DFT results

o-HfO2 (Pca21, No. 29), complex formed by a Si atom occupying a Hf lattice site and an O vacancy (Si_{Hf}–V_{O}), charge -3, spin 1/2, on the O site with 3 Hf at a mean 2.10 Å, about C1 symmetry, nucleus: Hf with 6 O at 2.08 to 2.76 Å and 1 Si at 2.59 Å, 2.59 Å from the atom with the most spin by HSE06 (remark: hardly checked against measurements for such a metal; the electron may be partly the host's own; the orbital term is left out, and may be large; the isotropic part lacks core polarization) => principal component of A(¹⁷⁷Hf) with the smallest absolute value -26.8 MHz, ¹⁷⁷Hf A-tensor eigenvalue of intermediate magnitude -32.8 MHz, hafnium-177 hyperfine interaction tensor eigenvalue farthest from zero -45.6 MHz